Relaxed structures from a DFT study of these cases:
- V on Si's site with added H near the interface of nitrided SiO2 on the polar faces of 4H-SiC
- V on Si's site near the interface of nitrided SiO2 on the polar faces of 4H-SiC

They can include metastable forms and reference structures, such as a clean host or a free molecule. Learned potentials proposed many of the starting structures, and made any amorphous part.

A periodic cell (C83H4N13O62Si121V, charge -1, net moment 1 μB), relaxed in r2SCAN:
284
Lattice="11.0972 0 0 -0.4268 11.089 0 -0.4669 -0.38 26.8402" pbc="T T T"
C 7.976 0.706 0.537
C 2.015 2.063 0.713
C 3.276 7.292 0.694
C 0.199 7.954 0.683
C 10.119 2.945 0.791
C 6.329 6.522 0.754
N 4.993 1.381 0.916
C 1.205 5.063 0.857
N 8.363 8.791 0.881
N 5.393 9.57 0.861
N 2.438 10.254 0.936
N 10.533 10.975 0.89
N 7.082 3.613 0.962
N 4.181 4.289 0.968
N 9.239 5.831 0.997
Si 9.719 1.139 1.306
Si 6.668 1.907 1.346
Si 5.016 7.858 1.285
Si 1.984 8.555 1.333
Si 10.035 9.293 1.294
Si 7.092 10.011 1.253
Si 1.566 0.328 1.361
Si 3.747 2.592 1.363
Si 0.753 3.338 1.424
Si 8.764 4.142 1.425
Si 5.83 4.782 1.434
Si 2.933 5.519 1.427
Si 8.037 7.081 1.403
Si 4.127 10.762 1.362
Si -0.168 6.255 1.462
C 1.566 0.382 3.244
C 9.671 1.139 3.205
C 6.697 1.861 3.232
C 4.981 7.778 3.197
C 1.982 8.501 3.226
C 10.114 9.243 3.203
C 7.115 10.033 3.179
C 4.13 10.738 3.246
C 3.701 2.595 3.254
C 0.734 3.339 3.286
C 8.818 4.095 3.287
C 5.843 4.834 3.296
C 2.872 5.569 3.29
C -0.129 6.292 3.307
C 7.967 7.062 3.272
Si 8.823 10.491 3.841
Si 6.264 0.145 3.878
Si 3.275 0.873 3.894
Si 0.289 1.609 3.881
Si 8.393 2.36 3.881
Si 5.416 3.095 3.896
Si 2.443 3.834 3.913
Si 10.534 4.567 3.916
Si 7.544 5.333 3.92
Si 4.571 6.068 3.909
Si 1.58 6.79 3.909
Si 9.677 7.539 3.899
Si 6.687 8.303 3.862
Si 3.699 9.011 3.868
Si 0.71 9.743 3.873
C 8.82 10.484 5.741
C 6.263 0.143 5.777
C 3.277 0.877 5.783
C 0.286 1.612 5.766
C 8.395 2.361 5.766
C 5.423 3.099 5.778
C 2.437 3.839 5.79
C 10.533 4.576 5.787
C 7.543 5.329 5.796
C 4.568 6.069 5.794
C 1.576 6.793 5.794
C 9.673 7.533 5.776
C 6.682 8.288 5.768
C 3.699 9.009 5.772
C 0.713 9.739 5.765
Si 1.567 0.375 6.403
Si 9.67 1.122 6.373
Si 6.695 1.866 6.415
Si 3.721 2.605 6.408
Si 0.72 3.344 6.397
Si 8.82 4.09 6.403
Si 5.839 4.827 6.425
Si 2.864 5.566 6.423
Si -0.14 6.307 6.409
Si 7.965 7.052 6.416
Si 4.981 7.791 6.427
Si 1.994 8.517 6.425
Si 10.1 9.252 6.391
Si 7.114 10.004 6.409
Si 4.128 10.735 6.421
C 9.659 1.123 8.239
C 1.555 0.371 8.284
C 6.695 1.869 8.301
C 3.731 2.608 8.271
C 0.717 3.352 8.261
C 8.817 4.095 8.273
C 5.837 4.826 8.31
C 2.868 5.566 8.301
C -0.145 6.315 8.283
C 7.966 7.046 8.305
C 4.98 7.787 8.317
C 1.992 8.516 8.314
C 10.093 9.245 8.267
C 7.113 10.001 8.302
C 4.126 10.736 8.31
Si 10.916 -0.112 8.856
Si 7.975 0.638 8.937
Si 4.987 1.373 8.949
Si 2.022 2.107 8.875
Si 10.091 2.846 8.859
Si 7.122 3.597 8.939
Si 1.151 5.101 8.897
Si 9.257 5.81 8.932
Si 0.28 8.031 8.947
Si 8.394 8.77 8.939
Si 4.135 4.324 8.965
Si 6.258 6.551 8.951
Si 3.274 7.288 8.97
Si 5.404 9.509 8.971
Si 2.418 10.24 8.979
C 2.092 2.246 10.669
C 10.101 2.849 10.71
H 0.437 10.771 10.733
C 10.436 10.919 10.736
C 8.014 0.642 10.837
C 5.016 1.378 10.839
C 7.144 3.604 10.833
C 1.153 5.138 10.762
C 9.268 5.808 10.832
C 6.269 6.552 10.845
C 8.39 8.759 10.836
C 4.167 4.341 10.873
C 3.274 7.275 10.876
C 0.27 8.034 10.859
C 5.419 9.507 10.87
C 2.465 10.191 10.851
Si 0.75 3.359 11.155
Si 9.75 1.162 11.445
Si 8.871 4.068 11.435
Si 7.976 7.041 11.444
Si 6.713 1.876 11.45
Si 3.712 2.592 11.488
Si 5.868 4.831 11.483
Si 2.851 5.545 11.495
Si -0.124 6.296 11.488
Si 4.982 7.771 11.502
Si 1.981 8.52 11.505
Si 10.076 9.244 11.485
Si 7.122 10.007 11.466
Si 4.102 10.76 11.508
V 1.841 0.62 11.822
C 0.762 3.28 12.891
C 9.748 1.17 13.34
C 6.699 1.885 13.327
C 8.004 7.058 13.313
C 3.702 2.628 13.434
C 8.913 4.052 13.355
C 5.915 4.836 13.398
C 2.828 5.512 13.432
C -0.125 6.253 13.44
C 4.973 7.726 13.427
C 1.965 8.501 13.406
C 10.127 9.312 13.404
C 7.13 10.013 13.357
C 4.153 10.712 13.42
C 1.586 0.435 13.897
Si 8.427 2.357 13.925
Si 2.226 3.745 13.911
Si -0.359 4.379 13.892
Si 7.668 5.328 13.927
Si 6.276 0.157 13.975
Si 0.368 1.829 14.011
Si 5.44 3.135 14.009
Si 9.684 7.58 13.97
Si 6.704 8.268 13.979
Si 3.69 8.986 13.963
Si 8.828 10.554 13.951
Si 3.348 0.893 14.114
Si 4.558 5.965 14.055
Si 1.568 6.732 14.089
Si 0.721 9.761 14.167
C 0.726 3.372 15.216
H 6.72 8.259 15.462
O 8.451 2.197 15.572
O 7.941 5.435 15.551
O 3.491 8.896 15.592
O 8.619 10.737 15.598
N 6.378 0.416 15.724
O 3.746 0.999 15.732
O 4.563 5.682 15.704
N 9.512 7.745 15.692
N 5.463 3.124 15.778
N 1.627 6.742 15.883
N 0.74 9.352 15.903
Si 7.997 0.76 16.203
Si 5.165 1.491 16.341
H 0.702 3.384 16.305
Si 2.142 8.375 16.326
Si 8.984 6.291 16.441
Si 5.03 4.501 16.735
O 10.341 5.404 16.735
Si -0.621 8.72 16.75
Si 0.606 6.205 17.194
O 6.114 5.179 17.748
O 7.997 0.879 17.789
O 3.921 3.923 17.822
O 8.233 6.753 17.771
O 0.016 7.62 17.779
O 2.619 8.321 17.854
O 9.742 9.633 17.876
O 5.035 1.563 17.969
Si 6.88 6.354 18.536
O 1.161 5.607 18.629
O 5.973 7.691 18.69
O 0.301 0.617 18.816
Si 4.033 2.592 18.752
O 2.569 1.933 18.935
Si 10.017 10.452 19.232
Si 7.65 0.398 19.279
O 6.057 10.35 19.324
Si 2.49 8.809 19.369
O 2.079 10.371 19.351
Si 1.752 0.702 19.54
Si 5.557 8.849 19.741
O 9.027 -0.22 19.828
O 7.429 5.826 19.958
Si 0.686 6.352 20.029
O 3.97 8.78 20.015
O 7.41 1.742 20.146
O 10.143 6.215 20.135
O 1.455 7.802 20.125
O 4.603 2.85 20.239
O -0.369 9.791 20.573
Si 8.802 5.528 20.762
O 8.921 3.899 20.876
O 1.45 0.842 21.145
O 6.257 8.454 21.139
Si 7.914 2.714 21.349
O 1.184 5.62 21.398
Si 5.118 2.628 21.747
Si 0.223 10.673 21.821
O 6.544 3.385 21.919
O 5.421 1.078 22.142
O 8.571 6.144 22.231
O 7.606 10.429 22.176
O 8.65 1.843 22.506
Si 6.611 9.21 22.504
O 10.541 0.069 22.761
O 3.982 3.124 22.77
O 1.265 9.906 22.8
Si 8.984 0.337 23.005
Si 1.283 5.776 22.997
O 5.302 9.811 23.23
O 2.333 6.923 23.438
Si 5.277 0.24 23.52
Si 7.721 6.613 23.499
O 7.325 8.166 23.466
O 1.823 4.375 23.57
O 6.389 5.706 23.664
O -0.11 6.129 23.729
O 3.719 0.228 23.874
Si 3.179 3.664 24.052
Si 2.034 10.361 24.159
O 8.641 0.02 24.575
O 4.578 7.322 24.676
O 6.148 0.864 24.756
O 4.194 4.685 24.791
Si 5.288 5.869 24.827
O 8.626 6.536 24.816
Si 2.981 7.524 24.784
O 2.567 9.06 24.93
O 1.499 0.135 25.12
O 2.645 2.531 25.074
Si 10.118 6.053 25.093
O -0.06 2.162 25.201
O 8.262 2.373 25.34
Si 7.602 0.866 25.508
O 9.975 4.47 25.451
Si 1.414 1.654 25.682
Si 9.727 2.913 25.817
O 2.523 6.702 26.113
O -0.292 7.151 26.11
O 6.123 5.882 26.202
H 0.787 4.688 26.608

A periodic cell (C83H4N13O62Si121V, charge -2, net moment 2 μB), relaxed in r2SCAN:
284
Lattice="11.0972 0 0 -0.4268 11.089 0 -0.4669 -0.38 26.8402" pbc="T T T"
C 7.984 0.71 0.538
C 2.023 2.068 0.711
C 3.284 7.297 0.695
C 0.206 7.958 0.686
C 10.126 2.949 0.792
C 6.336 6.527 0.756
N 5.001 1.386 0.913
C 1.212 5.068 0.857
N 8.372 8.794 0.88
N 5.403 9.573 0.859
N 2.447 10.258 0.933
N 10.541 10.979 0.889
N 7.091 3.619 0.96
N 4.19 4.294 0.964
N 9.247 5.835 0.996
Si 9.727 1.143 1.311
Si 5.024 7.862 1.29
Si 1.992 8.56 1.337
Si 10.043 9.298 1.3
Si 7.101 10.014 1.259
Si 1.574 0.331 1.365
Si 6.677 1.913 1.35
Si 3.756 2.598 1.366
Si 0.761 3.343 1.428
Si 8.772 4.147 1.431
Si 5.838 4.786 1.438
Si 2.941 5.523 1.43
Si 8.046 7.086 1.408
Si 4.136 10.766 1.365
Si -0.161 6.26 1.468
C 1.576 0.387 3.243
C 9.68 1.143 3.206
C 6.707 1.866 3.231
C 4.991 7.782 3.197
C 1.991 8.505 3.225
C 10.123 9.248 3.204
C 7.127 10.037 3.178
C 4.141 10.742 3.243
C 3.71 2.6 3.252
C 0.743 3.343 3.285
C 8.827 4.099 3.289
C 5.853 4.839 3.296
C 2.88 5.573 3.289
C -0.122 6.297 3.31
C 7.977 7.067 3.274
Si 8.835 10.496 3.85
Si 6.276 0.15 3.88
Si 3.285 0.878 3.895
Si 0.298 1.613 3.888
Si 8.403 2.364 3.889
Si 5.425 3.099 3.9
Si 2.451 3.838 3.917
Si 10.543 4.571 3.924
Si 7.553 5.339 3.926
Si 4.58 6.072 3.913
Si 1.589 6.794 3.913
Si 9.687 7.547 3.91
Si 6.697 8.307 3.868
Si 3.708 9.015 3.871
Si 0.72 9.747 3.879
C 8.834 10.489 5.745
C 6.279 0.148 5.77
C 3.289 0.881 5.776
C 0.298 1.615 5.766
C 8.406 2.364 5.769
C 5.433 3.104 5.777
C 2.445 3.842 5.789
C 10.543 4.579 5.79
C 7.553 5.336 5.798
C 4.576 6.073 5.792
C 1.585 6.796 5.791
C 9.685 7.544 5.784
C 6.692 8.292 5.768
C 3.71 9.012 5.767
C 0.725 9.743 5.764
Si 1.58 0.378 6.411
Si 9.684 1.124 6.391
Si 6.705 1.87 6.42
Si 3.729 2.608 6.412
Si 0.73 3.344 6.41
Si 8.829 4.094 6.411
Si 5.848 4.833 6.43
Si 2.871 5.569 6.428
Si -0.131 6.311 6.417
Si 7.977 7.061 6.428
Si 4.99 7.794 6.43
Si 2.005 8.519 6.429
Si 10.116 9.265 6.416
Si 7.13 10.009 6.416
Si 4.145 10.74 6.414
C 9.678 1.125 8.248
C 1.584 0.374 8.275
C 6.703 1.874 8.3
C 3.74 2.612 8.269
C 0.726 3.35 8.268
C 8.822 4.101 8.274
C 5.844 4.832 8.309
C 2.874 5.568 8.298
C -0.136 6.317 8.282
C 7.978 7.057 8.31
C 4.988 7.788 8.314
C 2.004 8.515 8.305
C 10.117 9.265 8.288
C 7.131 10.004 8.302
C 4.151 10.739 8.289
Si -0.136 -0.092 8.936
Si 7.985 0.643 8.942
Si 4.99 1.374 8.943
Si 2.036 2.1 8.894
Si 10.093 2.848 8.868
Si 7.127 3.602 8.941
Si 1.156 5.099 8.904
Si 9.265 5.817 8.939
Si 4.139 4.328 8.962
Si 6.27 6.558 8.956
Si 3.279 7.289 8.981
Si 0.291 8.035 8.958
Si 8.421 8.784 8.965
Si 5.422 9.509 8.961
Si 2.446 10.238 8.962
C 2.069 2.179 10.691
C 10.08 2.855 10.713
C 10.841 -0.093 10.761
C 7.958 0.653 10.835
C 4.984 1.377 10.837
C 7.133 3.607 10.832
C 1.15 5.122 10.762
C 9.264 5.811 10.835
C 6.275 6.553 10.846
C 0.276 8.014 10.847
C 2.538 10.16 10.797
C 4.158 4.335 10.867
C 3.272 7.265 10.878
C 8.427 8.775 10.85
C 5.44 9.49 10.859
Si 0.745 3.33 11.156
Si 9.695 1.153 11.425
Si 6.681 1.881 11.445
Si 8.864 4.075 11.435
Si 7.989 7.064 11.444
Si 3.676 2.6 11.463
Si 5.861 4.833 11.48
Si 2.842 5.546 11.49
Si -0.123 6.298 11.485
Si 4.974 7.76 11.495
Si 1.961 8.555 11.514
Si 10.18 9.334 11.508
Si 7.14 10 11.46
Si 4.141 10.726 11.468
V 1.564 0.347 11.637
H 0.748 9.892 12.184
C 0.731 3.307 12.89
C 9.722 1.175 13.339
C 6.677 1.89 13.321
C 7.99 7.054 13.317
C 3.68 2.606 13.402
C 8.896 4.058 13.357
C 5.898 4.834 13.398
C 2.824 5.497 13.434
C -0.134 6.26 13.444
C 4.969 7.727 13.425
C 1.981 8.456 13.424
C 10.073 9.301 13.438
C 7.107 10.018 13.356
C 4.119 10.719 13.388
C 1.573 0.45 13.819
Si 8.41 2.362 13.92
Si 2.205 3.737 13.899
Si -0.374 4.392 13.893
Si 7.653 5.329 13.928
Si 6.248 0.162 13.955
Si 0.361 1.839 13.975
Si 5.413 3.13 13.99
Si 4.547 5.969 14.05
Si 9.665 7.583 13.974
Si 6.697 8.269 13.974
Si 3.678 8.979 13.957
Si 8.808 10.555 13.955
Si 3.309 0.892 14.104
Si 1.567 6.722 14.09
Si 0.714 9.762 14.069
C 0.709 3.371 15.212
H 6.711 8.262 15.459
O 8.406 2.21 15.572
O 7.933 5.433 15.557
O 3.499 8.917 15.593
O 8.581 10.746 15.604
N 6.339 0.418 15.712
O 3.704 0.994 15.72
O 4.56 5.694 15.705
N 9.506 7.735 15.702
N 5.416 3.124 15.766
N 1.629 6.746 15.888
N 0.734 9.363 15.871
Si 7.958 0.768 16.191
Si 5.125 1.489 16.323
H 0.691 3.375 16.302
Si 2.13 8.4 16.299
Si 8.981 6.287 16.444
Si 5.012 4.504 16.725
Si -0.609 8.726 16.726
O 10.337 5.403 16.756
Si 0.604 6.216 17.189
O 7.955 0.888 17.781
O 3.906 3.933 17.825
O 6.101 5.167 17.751
O 8.226 6.739 17.78
O 0.015 7.629 17.779
O 2.603 8.353 17.839
O 9.746 9.637 17.863
O 4.997 1.559 17.955
Si 6.869 6.343 18.532
O 1.159 5.616 18.631
Si 4.017 2.599 18.745
O 5.963 7.681 18.695
O 0.291 0.627 18.817
O 2.549 1.953 18.95
Si 10.01 10.453 19.215
Si 7.636 0.396 19.268
O 6.045 10.346 19.328
Si 2.477 8.822 19.353
O 2.075 10.389 19.368
Si 1.738 0.715 19.543
Si 5.543 8.844 19.736
O 9.017 -0.219 19.809
O 7.414 5.821 19.963
Si 0.678 6.367 20.018
O 3.956 8.78 20.007
O 7.401 1.735 20.147
O 10.133 6.221 20.135
O 1.446 7.818 20.121
O 4.603 2.845 20.231
O -0.382 9.799 20.569
Si 8.794 5.527 20.754
O 8.918 3.897 20.869
O 1.431 0.855 21.15
O 6.236 8.453 21.142
Si 7.911 2.712 21.342
O 1.175 5.638 21.394
Si 5.117 2.628 21.738
Si 0.213 10.677 21.816
O 6.542 3.386 21.915
O 5.422 1.08 22.144
O 8.57 6.135 22.23
O 7.602 10.427 22.166
O 8.648 1.842 22.5
Si 6.607 9.21 22.5
O 10.533 0.062 22.766
O 3.982 3.126 22.763
O 1.261 9.913 22.794
Si 8.976 0.336 23
Si 1.279 5.785 22.991
O 5.308 9.817 23.241
O 2.331 6.929 23.437
Si 5.279 0.246 23.524
Si 7.723 6.612 23.495
O 7.329 8.166 23.456
O 1.824 4.382 23.557
O 6.389 5.708 23.664
O -0.11 6.133 23.731
O 3.719 0.232 23.869
Si 3.178 3.67 24.043
Si 2.032 10.367 24.152
O 8.63 0.018 24.568
O 4.579 7.326 24.665
O 6.147 0.874 24.76
O 4.193 4.691 24.782
Si 5.288 5.874 24.826
O 8.627 6.54 24.813
Si 2.982 7.53 24.782
O 2.567 9.066 24.921
O 1.5 0.141 25.115
O 2.644 2.537 25.066
Si 10.119 6.057 25.097
O -0.056 2.167 25.201
O 8.269 2.372 25.338
O 9.975 4.472 25.448
Si 7.603 0.869 25.512
Si 1.418 1.659 25.684
Si 9.731 2.916 25.821
O 2.531 6.709 26.112
O -0.29 7.155 26.11
O 6.122 5.889 26.2
H 0.793 4.695 26.608

A periodic cell (C83H4N13O62Si121V, charge +2), relaxed in HSE06:
284
Lattice="11.0972 0 0 -0.4268 11.089 0 -0.4669 -0.38 26.8402" pbc="T T T"
C 7.986 0.706 0.558
C 2.024 2.064 0.736
C 3.28 7.295 0.702
C 0.198 7.95 0.69
C 10.125 2.944 0.818
C 6.333 6.522 0.759
C 1.21 5.061 0.886
N 8.37 8.794 0.913
N 5.399 9.575 0.895
N 10.54 10.975 0.927
N 5 1.381 0.951
N 7.088 3.613 0.993
N 4.187 4.285 1.002
N 9.241 5.829 1.031
N 2.444 10.254 0.973
Si 9.725 1.141 1.316
Si 5.021 7.859 1.287
Si 1.984 8.554 1.34
Si 10.042 9.292 1.303
Si 7.099 10.016 1.261
Si 1.572 0.329 1.368
Si 6.679 1.906 1.353
Si 3.753 2.591 1.374
Si 0.759 3.333 1.436
Si 8.769 4.141 1.436
Si 5.837 4.784 1.443
Si 2.941 5.521 1.433
Si 8.04 7.082 1.409
Si 4.134 10.764 1.375
Si -0.167 6.253 1.47
C 9.679 1.139 3.233
C 4.987 7.778 3.21
C 1.984 8.502 3.249
C 10.121 9.243 3.229
C 7.123 10.034 3.196
C 1.572 0.383 3.272
C 6.705 1.862 3.251
C 3.707 2.594 3.281
C 0.739 3.336 3.314
C 8.822 4.094 3.309
C 5.849 4.835 3.314
C 2.877 5.569 3.307
C -0.127 6.292 3.326
C 7.97 7.063 3.29
C 4.135 10.739 3.273
Si 8.829 10.49 3.842
Si 6.275 0.147 3.875
Si 3.279 0.874 3.895
Si 0.295 1.607 3.886
Si 8.398 2.362 3.884
Si 5.425 3.096 3.894
Si 2.449 3.837 3.911
Si 10.536 4.568 3.916
Si 7.549 5.336 3.92
Si 4.577 6.069 3.906
Si 1.582 6.787 3.904
Si 9.68 7.539 3.9
Si 6.691 8.304 3.859
Si 3.706 9.007 3.862
Si 0.716 9.745 3.875
C 6.277 0.146 5.782
C 3.282 0.877 5.819
C 0.295 1.61 5.808
C 8.401 2.363 5.782
C 5.431 3.102 5.789
C 2.441 3.84 5.803
C 10.534 4.578 5.8
C 7.548 5.332 5.807
C 4.573 6.069 5.801
C 1.578 6.788 5.799
C 9.678 7.536 5.791
C 6.687 8.289 5.777
C 3.706 9.007 5.778
C 0.721 9.744 5.805
C 8.828 10.485 5.757
Si 1.575 0.377 6.376
Si 9.664 1.12 6.366
Si 6.7 1.868 6.407
Si 3.734 2.618 6.387
Si 0.722 3.358 6.379
Si 8.82 4.095 6.396
Si 5.846 4.833 6.417
Si 2.872 5.569 6.41
Si -0.139 6.309 6.399
Si 7.967 7.055 6.412
Si 4.991 7.787 6.416
Si 2.007 8.5 6.396
Si 10.097 9.25 6.384
Si 7.121 10.001 6.4
Si 4.154 10.729 6.386
C 9.652 1.13 8.25
C 6.694 1.874 8.306
C 3.753 2.622 8.273
C 0.706 3.371 8.266
C 8.815 4.099 8.275
C 5.842 4.831 8.313
C 2.871 5.561 8.299
C -0.146 6.318 8.284
C 7.969 7.048 8.312
C 4.987 7.783 8.317
C 1.998 8.479 8.299
C 10.097 9.236 8.283
C 7.126 10.001 8.305
C 4.17 10.735 8.289
C 1.577 0.369 8.426
Si 2.05 2.227 8.804
Si 7.956 0.639 8.938
Si 5 1.377 8.94
Si 10.07 2.858 8.857
Si 7.121 3.605 8.937
Si 1.152 5.124 8.892
Si 9.254 5.813 8.932
Si 6.266 6.551 8.95
Si 0.28 8.017 8.947
Si 8.389 8.762 8.945
Si 2.537 10.134 8.87
Si 10.403 10.948 8.854
Si 4.151 4.347 8.957
Si 3.294 7.264 8.963
Si 5.435 9.49 8.954
V 1.592 0.386 10.463
C 2.058 2.164 10.694
C 10.068 2.852 10.705
C 10.906 -0.105 10.78
C 7.98 0.648 10.833
C 4.987 1.377 10.837
C 7.127 3.61 10.829
C 1.151 5.122 10.754
C 9.261 5.813 10.832
C 6.265 6.556 10.844
C 8.411 8.787 10.838
C 2.476 10.184 10.811
C 4.14 4.333 10.867
C 3.27 7.274 10.869
C 0.271 8.024 10.853
C 5.411 9.496 10.855
Si 0.685 3.371 11.161
Si 8.846 4.084 11.442
Si 7.978 7.054 11.447
Si 9.686 1.184 11.451
Si 6.699 1.892 11.453
Si 3.731 2.612 11.504
Si 5.861 4.835 11.492
Si 2.835 5.542 11.508
Si -0.139 6.284 11.498
Si 4.979 7.759 11.511
Si 1.961 8.469 11.513
Si 10.114 9.259 11.501
Si 7.12 10.011 11.47
Si 4.166 10.753 11.495
H 1.571 0.383 12.707
C 0.748 3.298 12.879
C 9.734 1.177 13.332
C 6.68 1.895 13.315
C 8.902 4.057 13.35
C 7.993 7.068 13.304
C 7.107 10.019 13.348
C 3.677 2.61 13.4
C 5.9 4.84 13.395
C 2.817 5.509 13.432
C -0.133 6.26 13.436
C 4.96 7.73 13.424
C 1.954 8.503 13.383
C 10.119 9.325 13.396
C 4.12 10.724 13.375
C 1.574 0.429 13.816
Si 8.405 2.367 13.93
Si 2.204 3.749 13.904
Si -0.377 4.397 13.893
Si 7.66 5.339 13.931
Si 6.261 0.175 13.969
Si 0.336 1.867 13.978
Si 5.429 3.141 14.016
Si 9.669 7.585 13.976
Si 6.694 8.271 13.983
Si 3.673 8.984 13.953
Si 8.802 10.561 13.955
Si 3.353 0.903 14.112
Si 4.547 5.966 14.071
Si 1.557 6.731 14.105
Si 0.705 9.722 14.171
C 0.707 3.353 15.195
O 7.955 5.451 15.534
H 6.708 8.271 15.46
O 8.419 2.194 15.56
O 3.46 8.932 15.565
O 8.579 10.749 15.582
N 6.335 0.429 15.699
O 3.703 0.993 15.704
O 4.54 5.672 15.698
N 9.499 7.769 15.679
N 5.41 3.126 15.764
N 1.625 6.768 15.872
N 0.728 9.375 15.877
Si 7.956 0.763 16.211
Si 5.122 1.497 16.343
H 0.678 3.355 16.282
Si 2.13 8.397 16.335
Si 8.987 6.308 16.444
O 10.356 5.427 16.686
Si -0.635 8.743 16.749
Si 5.019 4.51 16.758
Si 0.604 6.223 17.202
O 6.126 5.198 17.717
O 0.015 7.641 17.748
O 7.939 0.881 17.781
O 3.926 3.928 17.838
O 8.229 6.765 17.756
O 2.606 8.364 17.845
O 4.987 1.561 17.95
O 9.759 9.67 17.859
Si 6.884 6.359 18.547
O 1.153 5.624 18.619
O 5.978 7.689 18.699
O 0.303 0.632 18.813
Si 4.016 2.595 18.778
O 2.551 1.946 18.932
Si 10.022 10.473 19.238
Si 7.631 0.392 19.289
O 6.044 10.344 19.315
Si 2.481 8.826 19.378
O 2.076 10.387 19.357
Si 1.744 0.715 19.556
O 9.016 -0.225 19.794
Si 5.551 8.847 19.751
O 7.449 5.811 19.943
Si 0.687 6.352 20.044
O 3.963 8.771 19.999
O 7.407 1.735 20.146
O 10.15 6.198 20.133
O 1.44 7.809 20.098
O 4.602 2.825 20.25
O -0.369 9.82 20.576
Si 8.811 5.508 20.766
O 8.925 3.883 20.865
O 6.241 8.467 21.149
O 1.446 0.86 21.152
Si 7.914 2.709 21.35
O 1.197 5.64 21.41
Si 5.124 2.626 21.764
Si 0.223 10.694 21.834
O 6.545 3.388 21.908
O 5.429 1.084 22.175
O 8.572 6.118 22.233
O 7.63 10.419 22.172
O 8.639 1.841 22.51
Si 6.627 9.212 22.511
O 10.545 0.087 22.773
O 3.994 3.13 22.783
O 1.266 9.931 22.811
Si 8.986 0.34 23.006
Si 1.297 5.773 23.011
O 5.338 9.821 23.261
Si 5.288 0.24 23.546
Si 7.731 6.606 23.498
O 2.346 6.913 23.463
O 7.348 8.158 23.453
O 1.834 4.368 23.567
O 6.393 5.714 23.687
O -0.09 6.121 23.756
O 3.734 0.212 23.904
Si 3.189 3.67 24.058
Si 2.037 10.363 24.172
O 8.639 0.028 24.577
O 4.579 7.326 24.724
O 6.147 0.868 24.793
O 4.194 4.693 24.807
Si 5.29 5.873 24.841
O 8.636 6.532 24.817
Si 2.982 7.527 24.802
O 2.545 9.054 24.948
O 1.515 0.141 25.149
O 2.655 2.547 25.099
Si 10.124 6.055 25.102
O -0.048 2.172 25.236
O 8.273 2.376 25.374
Si 7.609 0.872 25.508
O 9.984 4.48 25.501
Si 1.43 1.662 25.688
Si 9.737 2.92 25.833
O 2.523 6.718 26.147
O -0.302 7.145 26.145
O 6.115 5.874 26.228
H 0.781 4.68 26.636
